Calculated properties

formula	symmetry	theory	result
PbHg3SSe3	P3m1	HSE06	enthalpy of formation -0.29 eV/atom
CdLa5S8	I-4	r2SCAN	elastic stiffness c33 129.9 GPa; elastic stiffness c44 24.73 GPa; ν (Hill average) 0.334; v_L (polycrystal) 4.314 km/s; isotropic aggregate V_S 2.152 km/s; Debye temperature Θ_D from the average sound velocity 249.3 K
AuF6V	R-3	HSE06	calculated minimum direct band gap 1.550 eV
AgAuSiTe4Zn	I-4	r2SCAN	calculated energy band gap 0.15 eV